Calculated properties

L10 VPt, +1.5% biaxial strain in the (100) plane / MEAM (force field) / lowest optical phonon at the zone centre (negative if imaginary): 165.7 cm⁻¹
cubic SrCa3O4 (Pm-3m), +3% biaxial strain in the (001) plane, other dimensions held / r²SCAN / lowest optical phonon at the zone centre (negative if imaginary): 128.7 cm⁻¹ / mean electronic relative permittivity: 3.508 / long-wavelength refractive index (mean over directions): 1.873 / birefringence (extraordinary less ordinary index): 0.005